Calculated properties

Cl at the Σ7 (21-30)[0001] symmetric tilt grain boundary in hcp Ru, GB solute coverage = 1.64 atoms nm⁻²
functional: DFT (r2SCAN)
remark: this method missed its lab check
impurity segregation energy at its preferred segregation site, relative to its preferred site in bulk ruthenium (negative if bound): -2.16 eV